Simulation summary

[GFN1-xTB (tight binding)] brookite (TiO2) (remark: doubtful): electron effective mass = 2.81 electron masses; vs observed: TiO2 (anatase, I41/amd): electron mass 1 m_e (single crystal)
[DFT (PBEsol)] WMoO6 [P21] (remark: doubtful): electron effective mass = 0.46 electron masses